Calculated properties

At the DFT-r2SCAN level, Au7Ba2In in P-4m2 shows a mean interband ε″ (800–2500 nm) of 34. At the DFT-r2SCAN level, LaP2Pd7 in I4/mmm shows an imaginary dielectric function ε2 (interband only) at 0.5 eV of 37, an imaginary dielectric function ε2 (interband only) at 0.75 eV of 29, an imaginary dielectric function ε2 (interband only) at 1 eV of 23, an imaginary dielectric function ε2 (interband only) at 1.25 eV of 14, an imaginary dielectric function ε2 (interband only) at 1.5 eV of 14 and an imaginary dielectric function ε2 (interband only) at 2 eV of 17. At the DFT-r2SCAN level, Pt3ScZn2 in P4/mmm shows an optical dielectric constant (real part, 633 nm) of -8.3 and an Im(ε) at 633 nm of 23. According to DFT-HSE06, Ca2CrO6V in P21/c has a size of the largest magnetic moment inside any chromium atomic sphere of 2.35 Bohr magnetons. At the DFT-r2SCAN level, ZrCoIn5 in P4/mmm shows a bulk elastic modulus of 92 GPa. According to DFT-r2SCAN, NbO8P2Tl in P21/c has a bulk elastic modulus of 34 GPa. According to r2SCAN+rVV10 shifted to the HSE06 gap, C16H8Cl2Cu2N4O2 in P-1 has a direct-transition absorption onset at α = 10 × 10⁴ cm⁻¹ of 1.02 eV. According to r2SCAN shifted to the HSE06 gap, Sr2Pb2GdCu3O8 in P4/mmm has a zero-frequency electronic refractive index of 2.43, a high-frequency dielectric constant ε∞ of 5.91, a n(589 nm) of 2.68, a birefringence Δn at long wavelengths of 0.165, a double refraction for 589 nm light of 0.270 and a direct-transition absorption onset at α = 1 × 10⁴ cm⁻¹ of 2.27 eV. At the DFT-HSE06 level, Ba3O9WY2 in Immm shows a calculated energy band gap of 3.52 eV. According to DFT-r2SCAN, Si2V2Y in I4/mmm has a ρλ along the worst axis of 82.5 ×10⁻¹⁶ Ω m². At the DFT-r2SCAN level, Cu14GaMg in Amm2 shows a Bader volume averaged over Mg sites of 5.0 Å³, a Bader volume averaged over Cu sites of 12.3 Å³ and a Bader volume averaged over Ga sites of 14.4 Å³. According to r2SCAN+rVV10 shifted to the HSE06 gap, CdS2O3·2H2O in P21/c has a RI at 589 nm (34° from the c axis) of 1.74, a refractive index along the b axis at 589 nm of 1.83 and a n (λ = 589 nm, E at 22° to a) of 1.84.